{"formula": "hydroxylated monoclinic ZrO₂ (-111) facet with 4.5 μ-OH groups per nm²", "case": "C atom (bonded to 3 H and N; C-N 1.42 Å) of intact adsorbed Ta(NMe2)5, adsorbed at an areal density of 0.75/nm²", "xc": "r2SCAN ΔSCF on r2SCAN+rVV10 geometries", "remark": "not checked against measurements; at best metastable, as a reacted form is lower; a bond of the surface opens", "ΔEB(C 1s) relative to C bonded to 3 H and N in the free Ta(NMe2)5 molecule [eV]": -0.88, "initial-state part of the C 1s shift (relative to C bonded to 3 H and N in gaseous Ta(NMe2)5) [eV]": 0.42, "final-state (screening) part of the C 1s shift (relative to C bonded to 3 H and N in gaseous Ta(NMe2)5) [eV]": -1.30}
{"formula": "bare Cu(111)", "case": "C atom (bonded to 2 H and 2 C; one of 2 alike) of intact adsorbed (1,3-cyclohexadiene)(methylcyclopentadienyl)iridium, coverage 0.67 per nm²", "xc": "RPBE ΔSCF on r2SCAN+rVV10 geometries", "remark": "not checked against measurements; partly dissociated, with a bond stretched by over 18%; a charge-transfer final state, so the main line may lie higher", "core-level C 1s binding-energy shift (relative to C bonded to 2 H and 2 C in gaseous Ir(MeCp)(chd), after adding the adsorbate-free surface's work function) [eV]": -0.07}